HSE06-D3(BJ)//r2SCAN+rVV10 with a ωB97M-V cluster correction predicts that the etch step (*O)3Si(OH) + HF(g) + HF(g) → (*O)2SiF(OH) + *OH + HF(g) (HF breaking the Si-O back bond, with a second HF as the proton's relay) on amorphous SiO<sub>2</sub> surface bearing 1.4 free OH groups per square nanometer (scission of the 1.66 Å bond at the Si with starting Si-O bonds of 1.62, 1.64, 1.64 and 1.66 Å, in-plane cell area 1.45 nm²) (remark: not checked against measurements; one patch of a glass that a learned potential made; one site of one small amorphous model; the surface is metastable, as it has a lower form) has a simultaneous adsorption energy of both reactant molecules (below zero when bound) of -1.20 eV.